A C atom occupying a P lattice site (C$_\text{P}$) in GaB$_4$P$_4$Sb (I$\bar{4}$, no. 82) (site fraction 1/16) was studied in HSE06 hybrid DFT, where its theoretical max. energy gap near E$_F$ equals 1.471 eV and its theoretical gap between the highest occupied and lowest unoccupied levels equals 0.000 eV. Within HSE06 hybrid DFT, Sr3AlO (Pm-3m) is found to have an enthalpy of formation of -1.16 eV atom⁻¹. Within vdW-DF-cx, TaNb$_3$C$_2$N$_2$ (P$\bar{6}$m2, no. 187) is found to have a N(E) within ~0.4 eV of E$_F$ of 0.391 states/eV per atom. Within DFT (PBEsol), a neutral Sb vacancy (V$_\text{Sb}$) (site 2 of 4) in a sheet of Sb$_4$Se$_3$Te$_3$ (pure-element reservoirs, 20-atom supercell) is found to have an E$_f$ of 1.65 eV. Within DFT-LDA, a (110) slab of VNi (P4/mmm, no. 123) (7.0 Å thick film) (remark: doubtful: it includes the strain energy of another functional's geometry) is found to have a surface energy γ of 3.24 J m-2. SrCaSe4 (P4/nbm) was studied in HSE06 hybrid DFT, where its cell volume per atom equals 26.1 A^3/atom. Within DFT (PBEsol), a neutral Ir-on-vanadium antisite (Ir$_\text{V}$) (site 2 of 2) in V$_2$Ru$_3$Ir$_3$ (P$\bar{6}$m2, no. 187) (24-atom simulation cell) is found to have a N(E) within ~0.4 eV of E$_F$ of 0.805 states/eV per atom. Within WC, neutral interstitial Mo (Mo$_\text{i}$) in K$_2$MoO$_3$S (C2/m, no. 12) (pure-element reservoirs, 28-atom supercell) (remark: doubtful: it includes the strain energy of another functional's geometry) is found to have an E$_f$ of 3.39 eV. Within GW (G0W0 from r²SCAN), a (100) slab of SrS$_3$ (P$\bar{4}$2$_1$m, no. 113) (13.3 Å thick film) is found to have a theoretical E$_g$ (direct) of 3.348 eV. TaRuCu (I4mm) was studied in r2SCAN meta-GGA, where its lattice parameter a equals 3.235 Å and its lattice parameter c equals 8.297 Å. A (100) slab of ScAsS (P4/nmm, no. 129) (7.3 Å thick film) was studied in SCAN+rVV10, where its ionization potential (IP) equals 5.17 eV. Within WC, a (110) slab of PtNiSb$_4$ (P2/m, no. 10) (6.3 Å thick film) (remark: doubtful: it includes the strain energy of another functional's geometry) is found to have a surface energy γ of 0.79 J m-2.